Simulation summary

Calculations on Si_Al in t-AlF₃ (Wyckoff position 2c at (0.25, 0.25, 0.09)) with r²SCAN with HSE06 band edges yield a (1−/1+) transition level above the valence band of 7.94 eV and a (1−/1+) transition level below the conduction band of 2.09 eV.
Calculations on Pb on Bi's site in BiInS3 (Pnma) (in the growth that favours it most) with r²SCAN+rVV10 with HSE06 band edges (remark: further charges may be stable) yield a formation energy for EF in the middle of the band gap of 0.41 eV.
With HSE06, we obtain for the (11-20) surface of CuSbS3 (R-3) (ending in S over 2 S and Cu2Sb2, from the bulk band edges) an EA of 5.56 eV.
With r²SCAN+U, we obtain for Mn3(BO3)2 (Pnnm) a distance between the nearest boron and oxygen atoms of 1.37 Å and a distance between the nearest manganese and oxygen atoms of 2.14 Å.